First-principles data

crystal & case & method & remark & result \\
\hline
4-atom W cluster on the β-Si$_{3}$N$_{4}$(10$\bar{1}$0) surface terminated by 4.5 NH$_{2}$ and 4.5 NH per nm² & lowest flat-lying form & r2SCAN+rVV10 & the flat form isn't level & minimum W–W distance within the cluster 2.29 angstrom; distance to the nearest surface N atom 2.26 angstrom; net Bader charge of the cluster 0.14 e; Hirshfeld net spin population N↑ − N↓ of the cluster 0.1 Bohr magnetons; cluster/support interaction energy with the isolated cluster kept at its adsorbed geometry (positive for attraction) 4.23 eV \\
cluster of 2 W atoms on TiN(111) where the next N layer is replaced in full by NH & lowest heaped or upright form & r2SCAN+rVV10 & an idealized termination & minimum W–W distance within the cluster 2.27 angstrom; distance to the nearest surface N atom 1.98 angstrom; net Bader charge of the cluster 0.99 e; Hirshfeld net spin population N↑ − N↓ of the cluster 2.5 Bohr magnetons; cluster/support interaction energy with the isolated cluster kept at its adsorbed geometry (positive for attraction) 4.37 eV \\
adsorbed W3 cluster on the basal plane of monolayer 1T-HfS$_{2}$ & lowest flat-lying form & r2SCAN+rVV10 & - & minimum W–W distance within the cluster 2.49 angstrom; distance to the nearest surface S atom 2.36 angstrom; net Bader charge of the cluster 1.69 e; Hirshfeld net spin population N↑ − N↓ of the cluster 0.0 Bohr magnetons; cluster/support interaction energy with the isolated cluster kept at its adsorbed geometry (positive for attraction) 6.43 eV \\
W_2 supported on α-cristobalite SiO$_{2}$(101) with Si-CH$_{3}$ groups at a coverage of 4.9 nm⁻² & lowest heaped or upright form & r2SCAN+rVV10 & - & minimum W–W distance within the cluster 2.11 angstrom; distance to the nearest surface O atom 2.51 angstrom; net Bader charge of the cluster 0.09 e; Hirshfeld net spin population N↑ − N↓ of the cluster 0.3 Bohr magnetons; cluster/support interaction energy with the isolated cluster kept at its adsorbed geometry (positive for attraction) 0.70 eV \\